At the r2SCAN+D3(BJ) level, ZrSn2S6 in P-3m1 (remark: doubtful: two programs disagree under rev-vdW-DF2) shows a calculated band gap of 1.35 eV.